Calculated properties

DFT (r2SCAN) run on InAl4As4Bi (R3m, rhombohedral) finished: enthalpy of formation = -0.41 eV atom⁻¹
rev-vdW-DF2 run on AsTe2 (P21, monoclinic) finished: mean density of states in a window of roughly ±0.4 eV centred on EF = 0.264 states/eV per atom
hybrid DFT (HSE06) run on ScYO3 (R-3, rhombohedral), lattice parameters set to ScInO3 values finished: theoretical lowest direct band-gap energy E_dir = 6.486 eV
hybrid DFT (HSE06) run on Y2CN2O2 (P-3m1, trigonal), (0001) biaxial strain, ε = -1.5% finished: theoretical lowest direct band-gap energy E_dir = 5.255 eV